DFT results

With hybrid DFT (HSE06), we obtain for K2Zn3AcF12 [R-3m] a calculated gap of one spin of 7.64 eV.